DFT results

## orthorhombic NaTe (No. 55)
HISS+SOC results
theoretical E_g^dir: 1.052 eV

## trigonal Rb3ClI2 (No. 164)
hybrid DFT (HSE06) results
E_f: -1.8 eV atom⁻¹

## Sr2SnO3Se (Ama2)
GW (G₀W₀@r²SCAN) results
theoretical E_gap: 4.1 eV

## tetragonal PdPt5Fe2 (No. 139)
r²SCAN+rVV10 results
remark: not the ground state
DOS near E_F (about ±0.2 eV): 0.695 states/eV per atom
DOS spin polarization near E_F: -29.97 %
max. atomic spin moment m_s: 3.559 μ_B

## orthorhombic MgRuSn (No. 47), on the lattice of MgRuGa
WC results
DOS near E_F (about ±0.2 eV): 0.390 states/eV per atom
mean magnitude of the group velocity on the Fermi surface: 7.555 10⁵ m/s

## trigonal TiWSSe3 (No. 156)
r²SCAN+rVV10 results
DOS near E_F (about ±0.2 eV): 0.308 states/eV per atom

## GdVO4 (P4/nbm), -2% uniaxial strain along [110]
MACE-MPA-0+D3(BJ) (machine-learned potential) results
energy difference ΔE with respect to the unstrained lattice: 2.117 meV atom⁻¹
tension-positive uniaxial stress: -2.767 GPa

## tetragonal SrLi2SiTe4 (No. 121), +2.4% biaxial strain in the (001) plane
hybrid DFT (HSE06) results
theoretical E_g^dir: 1.346 eV
energy difference ΔE with respect to the unstrained lattice: 4.845 meV atom⁻¹
mean in-plane normal stress in the tension-positive convention: 1.055 GPa

## tetragonal BaScSiF (No. 129)
GW (G₀W₀@r²SCAN) results
theoretical E_gap: 1.7 eV

## InBrCl2 (P1)
PET-OMAD-S+D3(BJ) (machine-learned potential) results
min. optical phonon freq. at Γ (imag. as negative): 59.27 cm-1

## SrLuAgSe3 (Cmcm)
DFT (PBEsol) results
hole eff. mass (directional harmonic avg.): 0.342 mₑ
Hill shear modulus: 21.78 GPa
VRH Young's modulus: 57.40 GPa
polycrystalline Poisson's ratio ν (Hill average): 0.317
v_L (polycrystal): 3.417 km/s

## monoclinic Ca2LaBiO6 (No. 12)
vdW-DF2 results
theoretical E_g^dir: 0.570 eV

## InGa5BAs7 (R3m), +3% uniaxial strain along [0001]
DFT (r2SCAN) results
unit-cell edge length a: 3.950 Å
cell parameter along the c axis: 70.56 Å
crystal density: 5.219 g cm⁻³
nearest-neighbor distance averaged over all atoms: 2.402 Å
shortest center-to-vertex distance in the Ga coordination polyhedron: 2.447 Å
distance from Ga to its farthest first-shell neighbor: 2.497 Å

## monoclinic NaAgO2 (No. 15)
DFT (PBEsol) results
remark: doubtful
conduction-band effective mass: 1.39 mₑ

## ZrMoSe3Te (P3m1), +3% shear strain between [1-100] and [0001]
DFT-LDA results
DOS near E_F (about ±0.2 eV): 0.353 states/eV per atom

## orthorhombic ScNi4Pb (No. 65), on the lattice of ScNi4Ga
DFT (PBEsol) results
min. optical phonon freq. at Γ (imag. as negative): -79.77 cm-1